Q: What does MEAM (force field) give for B1 aluminum nitride (ε_biax = -3.6% in the (001) plane, all other strains zero)?
A: The E_strain is 53.66 meV atom⁻¹ and the average in-plane normal stress (+ tensile, − compressive) is -31.37 GPa.

Task: estimate the HSE result for KNa2Au3SbP (R3m) (+0.8% biaxial strain in the (0001) plane).
Answer: calculated energy gap 0.85 eV

Task: estimate the PET-MAD-S 1.6 (machine-learned potential) result for the Ca-Al-In compound Ca₂Al₂In (Immm).
Answer: formation energy per atom -0.33 eV per atom

Q: What does HISS give for the Sc-Cu compound ScCu₅ (F4̄3m)?
A: The near-Fermi-level density of states (DOS, window half-width ≈ 0.2 eV) is 0.453 states/eV per atom.

Q: What does PET-OMat-S (machine-learned potential) give for BaAuCdGe₂ (barium gold cadmium germanide) (I4̄m2)?
A: The volume is 24.5 A^3/atom.

Task: estimate the r²SCAN result for the Sc-Hf-Au compound Sc₂HfAu₂ (P3̄m1).
Answer: volume 22.0 A^3/atom

Q: What does GGA-PBEsol give for Zr₂NbC₂ (zirconium niobium carbide) (C2/c)?
A: The volume is 14.5 A^3/atom.

Q: What does DFT-LDA give for InAl₃P₂SbAs (Amm2)?
A: The volume is 23.6 A^3/atom.